Compound; Space group; Functional; Result
tetragonal GaCsI4; No. 82; DFT-r2SCAN; electronic contribution to the dielectric constant from r2SCAN 3.72
monoclinic Ga2MgBr8; No. 12; r2SCAN+rVV10; "highest zone-centre vibrational wavenumber excluding the longitudinal-optical (LO) shift 309 1/cm; ν (strongest Raman line) 205 1/cm; absolute Raman efficiency of the dominant line at wavenumbers greater than 50 cm⁻¹ 361.0 10⁻⁹ per cm and steradian; Raman efficiency summed over all non-longitudinal modes above 50 cm⁻¹ 848.1 10⁻⁹ per cm and steradian; contribution of the strongest Raman mode to the total peak area above 50 cm⁻¹ (without longitudinal optical modes) 43 %"
CaMgPt2; P63/mmc; DFT-r2SCAN; ΔHf -0.8 eV atom⁻¹
monoclinic CrNi2LiO4; No. 10; r2SCAN+U; mean atomic volume 9 A^3/atom
WSeBr4; I4; DFT-r2SCAN; electronic contribution to the dielectric constant from r2SCAN 5.05
monoclinic Y2C2S; No. 12; r2SCAN+rVV10; theoretical energy band gap 0.0 eV
LaNi2Al4Si; Immm; DFT-PBEsol; net magnetic moment μ 0.0 μ_B/atom
orthorhombic Ru3NbY2; No. 65; anisotropic Eliashberg theory in PBEsol; superconducting critical temperature Tc (anisotropic Migdal–Eliashberg) 0.0 K
tetragonal PtCs2F4; No. 123; r2SCAN+rVV10; net magnetic moment μ 0.0 μ_B/atom
huntite-type YSc3B4O12; -; r2SCAN+rVV10; mean atomic volume 11 A^3/atom
orthorhombic TlBa3N; No. 62; r2SCAN, from the Fermi surface; mean intraband plasma frequency 1.03 eV
hexagonal ordered In0.5Ga0.5Se; No. 186; r2SCAN+rVV10; mean atomic volume 27 A^3/atom